First-principles data

* amorphous 3:2:1 indium-gallium-zinc oxide, O atom (bonded to 2 In, 1 Ga and 1 Zn; 3.98 Å from the defect) at interstitial H (charge +1; as a hydroxyl; nearest metals Ga at 2.2 Å, Ga at 2.4 Å, Zn at 2.5 Å, In at 3.0 Å and In at 3.0 Å): HSE06 on r2SCAN geometries (remark: such values missed their lab check; a learned potential made the glass) ¹⁷O quadrupole coupling C_Q (eQV_zz/h) -2.66 MHz
* amorphous Ga-Zn oxide (Ga:Zn = 1:5), O atom (bonded to 1 Ga and 2 Zn at 1.80 to 1.91 Å), defect-free, quenched sample 3: LAK on r2SCAN geometries (remark: such values missed their lab check; a learned potential made the glass; the sign means little, as η is near 1) ¹⁷O quadrupole coupling C_Q (eQV_zz/h) -4.16 MHz
* amorphous 1:4:1 indium-gallium-zinc oxide, O atom (bonded to 3 Ga and 1 Zn; 2.48 Å from the defect) at an O vacancy holding one H (charge +1; as H on metal; the missing O was bonded to 1 In, 1 Ga and 1 Zn; nearest metals Ga at 1.9 Å, In at 2.2 Å, Zn at 2.2 Å, Ga at 3.4 Å and Ga at 3.6 Å): r2SCAN meta-GGA (remark: such values missed their lab check; a learned potential made the glass) ¹⁷O quadrupole coupling C_Q (eQV_zz/h) -2.09 MHz, quadrupolar asymmetry parameter η_Q 0.88
* a-GaZnO (Ga:Zn = 2:1), O atom (bonded to 2 Ga and 1 Zn at 1.81 to 1.99 Å) (the lower in coupling of 2 such), quenched structure 6, no defects: LAK on r2SCAN geometries (remark: such values missed their lab check; a learned potential made the glass; the sign means little, as η is near 1) ¹⁷O quadrupole coupling C_Q (eQV_zz/h) -2.33 MHz
* a-InZnO (In:Zn = 5:1), O atom (bonded to 3 In; 3.88 Å from the defect) at two interstitial H from a split H2 (charge 0; as one H on metal and a hydroxyl; the metals nearest to either H are In at 1.8 Å, Zn at 2.3 Å, Zn at 2.4 Å, In at 2.8 Å and In at 2.8 Å): LAK on r2SCAN geometries (remark: such values missed their lab check; a learned potential made the glass) ¹⁷O quadrupole coupling C_Q (eQV_zz/h) 5.21 MHz
* amorphous 4:1:1 indium-gallium-zinc oxide, O atom (bonded to 1 In, 1 Ga and 1 Zn; 2.88 Å from the defect) at interstitial H (charge -1; as a hydroxyl; nearest metals In at 2.4 Å, Ga at 2.5 Å, In at 2.5 Å, In at 2.6 Å and Zn at 2.7 Å): HSE06 on r2SCAN geometries (remark: such values missed their lab check; a learned potential made the glass; it may ionize in a larger cell; metals trap two of the electrons, and in HSE06 such forms are almost never as stable as charge +1; includes a lasting rearrangement of the glass) ¹⁷O quadrupole coupling C_Q (eQV_zz/h) 5.50 MHz
* amorphous In-Ga-Zn oxide (In:Ga:Zn = 2:3:1), O atom (bonded to 2 In and 2 Ga at 1.86 to 2.62 Å), defect-free, quenched sample 3: LAK on r2SCAN geometries (remark: such values missed their lab check; a learned potential made the glass) ¹⁷O quadrupole coupling C_Q (eQV_zz/h) -2.72 MHz
* amorphous Ga-Zn oxide (Ga:Zn = 1:2), O atom (bonded to 2 Ga and 2 Zn; to 2 Ga and 1 Zn without the defect; 2.85 Å from the defect) at an O vacancy (charge 0; the missing O was bonded to 1 Ga and 3 Zn; nearest metals Zn at 1.6 Å, Zn at 1.7 Å, Ga at 1.8 Å, Zn at 2.3 Å and Zn at 3.5 Å): r2SCAN meta-GGA (remark: such values missed their lab check; a learned potential made the glass) ¹⁷O quadrupole coupling C_Q (eQV_zz/h) 3.78 MHz, quadrupolar asymmetry parameter η_Q 0.53
* amorphous In-Ga-Zn oxide (In:Ga:Zn = 1:3:2), O atom (bonded to 1 In, 1 Ga and 2 Zn at 1.89 to 2.26 Å), defect-free, quenched sample 8: LAK on r2SCAN geometries (remark: such values missed their lab check; a learned potential made the glass) ¹⁷O quadrupole coupling C_Q (eQV_zz/h) 3.13 MHz
* amorphous In-Ga-Zn oxide (In:Ga:Zn = 2:1:1), O atom (bonded to 1 Ga and 2 Zn; to 2 Ga and 2 Zn without the defect; 2.74 Å from the defect) at an O vacancy holding one H (charge -1; as H on metal; the missing O was bonded to 1 In, 2 Ga and 1 Zn; nearest metals Ga at 1.6 Å, Ga at 1.6 Å, Zn at 2.1 Å, In at 2.1 Å and In at 3.7 Å): HSE06 on r2SCAN geometries (remark: such values missed their lab check; a learned potential made the glass; it may ionize in a larger cell; metals trap two of the electrons, and in HSE06 such forms are almost never as stable as charge +1) ¹⁷O quadrupole coupling C_Q (eQV_zz/h) -4.32 MHz
* amorphous 2:1:3 indium-gallium-zinc oxide, O atom (bonded to 1 In, 1 Ga and 2 Zn; 3.95 Å from the defect) at an O vacancy (charge +2; the missing O was bonded to 3 In and 1 Zn; nearest metals In at 2.1 Å, In at 2.4 Å, In at 2.7 Å, Zn at 2.8 Å and Zn at 3.4 Å): HSE06 on r2SCAN geometries (remark: such values missed their lab check; a learned potential made the glass; includes a lasting rearrangement of the glass) ¹⁷O quadrupole coupling C_Q (eQV_zz/h) 1.84 MHz
* a-InGaO (In:Ga = 1:1), O atom (bonded to 1 In and 2 Ga at 1.83 to 2.09 Å), quenched structure 8, no defects: LAK on r2SCAN geometries (remark: such values missed their lab check; a learned potential made the glass) ¹⁷O quadrupole coupling C_Q (eQV_zz/h) 5.31 MHz